Computed values

compound & space group & theory & result \\
\hline
tetragonal Sc$_{4}$Si$_{2}$N & I4/mmm & DFT (r2SCAN) & elastic modulus c$_{11}$ 229 GPa; elastic modulus c$_{12}$ 38.3 GPa; elastic modulus c$_{13}$ 59.3 GPa; elastic modulus c$_{33}$ 197 GPa; elastic modulus c$_{44}$ 45.8 GPa; elastic modulus c$_{66}$ 74.8 GPa \\
Mo2CoIr5 & Amm2 & DFT (r2SCAN) & first-neighbor distance r(Mo–Ir) 2.65 angstrom; first-neighbor distance r(Co–Ir) 2.67 angstrom; smallest iridium–iridium separation d$_{min}$ 2.67 angstrom \\
Sc3AgZn8 & P3m1 & DFT (r2SCAN) & mean Bader charge on scandium atoms 1.47 e; mean Bader charge on silver atoms -0.44 e; mean Bader charge on zinc atoms -0.50 e \\
cubic Al$_{2}$PtFe & Fm$\bar{3}$m & DFT (r2SCAN) & density of electronic states at ε$_{F}$ 0.32 per eV per atom \\
DyNpPo4 & Imm2 & r2SCAN+rVV10 & average volume per atom 33.4 Å³/atom \\
La2RhIr3Sb4 & P-4m2 & DFT (r2SCAN) & 5d-projected electron count per Ir site in the occupied bands 8.2; barycentre of the filled part of the Ir 5d band referenced to the Fermi energy -3.02 eV; 5s-projected electron count per Sb site in the occupied bands 1.5; barycentre of the filled part of the Sb 5s band referenced to the Fermi energy -10.44 eV; 5p-projected electron count per Sb site in the occupied bands 3.3; barycentre of the filled part of the Sb 5p band referenced to the Fermi energy -4.22 eV \\
tetragonal PdNi$_{6}$V & P4/mmm & DFT (r2SCAN) & real dielectric function ε$_{1}$(633 nm) -19; imaginary relative permittivity (2nk) at 633 nm 34 \\
rhombohedral Sc$_{3}$MgCa$_{3}$Se$_{8}$ & R$\bar{3}$m & DFT (r2SCAN) & absorption cross section per unit volume of a small sphere in water from 400 to 700 nm 1.6 μm²/μm³; absorption cross section per unit volume of a small sphere in water from 700 to 1350 nm 2.3 μm²/μm³ \\
Tb6NiBr10 & P-1 & r2SCAN+rVV10 & E$_{f}$ -1.81 eV/atom \\
Sc2MgAu4In & R-3m & DFT (r2SCAN) & Mg quadrupolar coupling magnitude 1.90 MHz; highest NQR transition frequency for Mg 0.571 MHz; principal EFG component V$_{zz}$ at the In site 2.13 ×10²¹ V/m²; EFG asymmetry (In) 0.00; In quadrupolar coupling magnitude 39.8 MHz; highest NQR transition frequency for In 6.64 MHz \\
tetragonal RuNi$_{2}$La$_{4}$ & I$\bar{4}$2d & DFT (r2SCAN) & mean Bader basin volume V$_{Bader}$ of La 24.4 Å3; mean Bader basin volume V$_{Bader}$ of Ni 25.0 Å3; mean Bader basin volume V$_{Bader}$ of Ru 28.8 Å3 \\
tetragonal Mn$_{2}$NbZr & P4/mmm & DFT (r2SCAN) & 450 nm reflectance 46 %; 550 nm reflectance 50 %; 633 nm reflectance 52 %; 650 nm reflectance 51 % \\